DFT results

ZrVW [Imma], +1.2% uniaxial strain along [001] by DFT (PBEsol) → volume per atom 17.1 Å³/atom